At the DFT (r2SCAN) level, a substitutional arsenic impurity at the silicon site in PdSc₆Si₂ (P31m, no. 157) (1/6 substitution) (remark: doubtful: the cells may differ in a second way, such as a distortion that only some of them made, so their differences needn't come from the stated change) shows a lattice parameter a of 7.350 angstrom, a c-axis lattice parameter of 3.932 angstrom, a ⟨d_NN⟩ (dopant site, 9-fold coordination) of 2.917 angstrom and a relative variation of the volume per atom of -0.244 %. According to HISS+SOC, the (001) surface of Sc₄BBi₂ (I4/mmm, no. 139) (film thickness 22.4 Å) has a vacuum work function of 2.71 eV. At the HISS level, the (100) surface of PtTe5 (P2/m) (15.3 Å film) shows a calculated bandgap energy of 0.00 eV. At the vdW-DF-cx level, the (110) surface of V₂In₂O₇ (C2/m, no. 12) (film thickness 10.3 Å) (remark: doubtful: it includes the strain energy of another functional's geometry) shows a surface energy per unit area of 0.69 J/m2. According to r2SCAN+D3(BJ), a 2D slab of AsP₃ (Pm, no. 6) (number of layers: 3) (remark: doubtful) has a conduction band minimum below the vacuum level of 4.13 eV. According to BLYP, LaRuGe3 (I4mm) has a calculated bandgap energy of 0.00 eV. At the DFT (r2SCAN) level, the (010) surface of Ni₂CoSe₄ (C2/m, no. 12) (film thickness 3.6 Å) shows a N(E) within ~0.2 eV of E_F of 0.900 states/eV per atom. According to DFT (LDA), the (001) surface of AgNiO2 (C2/c) (7.4 Å film) has a calculated bandgap energy of 0.00 eV. According to PBEsol+DMFT, Pt₆IrFe (C2/m, no. 12) has a largest local d moment surviving at long times in the paramagnet of 2.822 Bohr magnetons and a maximum equal-time d-shell moment of 2.995 Bohr magnetons. At the hybrid DFT (HSE06) level, the (100) surface of MgPtIn4 (I4/mcm) (6.9 Å film) shows a calculated bandgap energy of 0.00 eV. According to HISS, the (110) surface of Al₅Cu₄Rh (P4/m, no. 83) (film thickness 9.3 Å) has a calculated bandgap energy of 0.00 eV. At the hybrid DFT (HSE06) level, the (100) surface of HfBa₂S₂Se₂ (I4/mmm, no. 139) (film thickness 9.8 Å) shows a mean nearest-neighbour (NN) spacing of 2.730 angstrom, a vertical distance between the film's topmost and bottommost nuclei of 7.816 angstrom and a shortest nearest-neighbor distance of 2.366 angstrom. At the SevenNet-0 (machine-learned potential) level, a substitutional gallium impurity at the tin site in ordered Sn₀.₂₅Ge₀.₇₅ (I4̄2d, no. 122) (1/8 substitution) shows a substitution energy E_sub of -0.13 eV. At the MACE-MPA-0 (machine-learned potential) level, a substitutional zirconium impurity at the hafnium site (site 1 of 2) in NbTiHf₂Si₈ (Pm, no. 6) (1/4 substitution) shows a substitution energy E_sub of -0.14 eV. According to DFT-PBEsol, the (001) surface of Rh₃Sr₂Sb₄ (Fmmm, no. 69) (film thickness 13.3 Å) has a N(E) within ~0.2 eV of E_F of 0.581 states/eV per atom. According to DFT (LDA), the neutral lanthanum self-interstitial in ScY₃La₁₂ (P4/mmm, no. 123) (32 atoms/cell) has a N(E) within ~0.4 eV of E_F of 1.393 states/eV per atom.